Nb2MoB2 (space group P4/mbm)
functional: r2SCAN meta-GGA
Nb 4d projected DOS at the Fermi level (states/eV per Nb atom): 0.28
Mo 4d projected DOS at the Fermi level (states/eV per Mo atom): 0.52
B 2p projected DOS at the Fermi level (states/eV per B atom): 0.082